Simulation summary

According to r2SCAN, Ag₂Cr₃NbS₈ (No. 17) has a largest spin moment within a sphere of 2.79 μB and a best other order less best altermagnet of -17 meV per magnetic atom.